Calculated properties

Q: What does HSE06 on r2SCAN geometries give for an O atom (bonded to 2 In and 2 Zn; 3.17 Å from the defect) at an O vacancy holding two H (charge 0; as two H on metals; the missing O was bonded to 3 In and 1 Zn; nearest metals Zn at 1.9 Å, In at 2.2 Å, In at 2.2 Å, In at 2.3 Å and Zn at 3.0 Å) in InGaZnO₄ in the amorphous phase (remark: such values missed their lab check; a learned potential made the glass)?
A: The quadrupole coupling C_Q of ¹⁷O is -2.94 MHz.

Q: What does DFT (PBEsol) give for the H interstitial (Hᵢ) in zincblende InP in F4̄3m, no. 216 (in the lowest form on its migration path) (remark: the same calculation in r2SCAN missed its lab check)?
A: The relaxation volume (charge +1, Fermi level at the valence band top) is 14.3 Å³ and the relaxation volume (charge +1, Fermi level at the conduction band bottom) is 27.1 Å³.

Task: estimate the r2SCAN+rVV10//rev-vdW-DF2 result for CF₃CHO* → CF₃CO* + H* on Ir(111) (remark: the same calculation in rev-vdW-DF2 missed its lab check; the saddle is mainly another motion than the bond's breaking).
Answer: activation barrier from the adsorbed reactant 0.22 eV and energy of the transition state relative to the gas-phase reactant -1.28 eV

Q: What does RPBE//rev-vdW-DF2 give for the elementary reaction Rh(acac)3(ads) → Rh(CH₃C(O)CHC(CH₂)O)(acac)2(ads) + H(ads) on the Rh(211) surface (acac: acetylacetonate)?
A: The activation barrier from the adsorbed reactant is 1.32 eV and the energy of the transition state relative to the gas-phase reactant is 1.34 eV.

Task: estimate the r2SCAN+rVV10 result for CF2 adsorbed on bare Cu(111) (coverage 1.14 per nm², intact).
Answer: deformation energy of the surface 0.08 eV, deformation energy of the adsorbate 0.06 eV, interaction energy of the deformed adsorbate and surface -1.81 eV, nonlocal dispersion term of the adsorption energy -0.21 eV, zero-point energy change on adsorption 0.04 eV and highest harmonic wavenumber of the adsorbate 1046 cm-1

Task: estimate the PBEsol on r2SCAN geometries result for vacancy-mediated migration of Li in TaSi₂ in P6₂22, no. 180 (on Si's site, paired with a vacancy of Si, rich limits set by the pure elements or spontaneous vacancies, ignoring other compounds) (remark: the same calculation in r2SCAN missed its lab check; a lower, disordered structure isn't counted; diffusion in real samples may be far faster).
Answer: activation energy of diffusion with equilibrium vacancies (Ta-rich) 2.26 eV and activation energy of diffusion with equilibrium vacancies (Si-rich) 3.14 eV

Q: What does harmonic transition-state theory on rev-vdW-DF2 give for CH₂C(CH)OH* → CH₂C(CH)O* + H* on Pt(111) (remark: this method missed its lab check on barriers)?
A: The log10 of the forward rate constant in s⁻¹ (200 °C) is 5.8, the log10 of the forward rate constant in s⁻¹ (300 °C) is 7.1, the log10 of the forward rate constant in s⁻¹ (400 °C) is 8.0 and the log10 of the backward rate constant in s⁻¹ (300 °C, per site at unit coverages) is 7.4.

Task: estimate the r2SCAN+rVV10 on rescaled rev-vdW-DF2 geometries result for substitutional Cl at a lattice site 2.0 Å below the ferromagnetic Ni(111) surface (remark: the same calculation in rev-vdW-DF2 missed its lab check on pure metals).
Answer: substitution energy (Cl taken from gaseous HCl minus ½ H2, Ni returned to ferromagnetic solid Ni) 3.16 eV and segregation energy (from the like site 4.0 Å deep, negative if this site is favored) -0.05 eV

Task: estimate the PBE0-D3(BJ) result for the gas-phase reaction GaEt → GaH + C2H4 (remark: not checked against measurements).
Answer: reaction enthalpy at 298 K 129.3 kJ/mol and reaction entropy at 298 K and 1 bar 120 J/(mol K)

Task: estimate the LAK on r2SCAN geometries result for an In atom (bonded to 5 O; 3.95 Å from the defect) at an O vacancy (charge +2; the missing O was bonded to 2 In and 1 Zn; nearest metals In at 2.3 Å, In at 2.4 Å, Zn at 2.8 Å, In at 2.8 Å and In at 3.1 Å) in amorphous In-Ga-Zn-O (In:Ga:Zn = 2:1:2) (remark: such values missed their lab check, which had only other elements; a learned potential made the glass).
Answer: quadrupole coupling C_Q of ¹¹⁵In -181 MHz

Task: estimate the r2SCAN-D4//ωB97X-D3(BJ) result for the gas-phase dissociative ionization e⁻ + AlCl2(AsH3) → AlCl(AsH3)⁺ + Cl + 2 e⁻ (remark: not checked against measurements).
Answer: thermochemical threshold energy at 0 K 11.09 eV

Q: What does rev-vdW-DF2//r2SCAN+rVV10 give for the etch step *WF2 + *F → WF3(g) (the W is an adatom, and takes F from the terrace) on W(110) with 3.5×10¹⁴ cm⁻² F adsorbed on the terrace (1.13 nm² cell) (remark: not checked against measurements)?
A: The reaction energy (to the adsorbed products, before desorption) is 0.90 eV and the reaction energy (to the adsorbed product in its lowest form found) is 0.10 eV.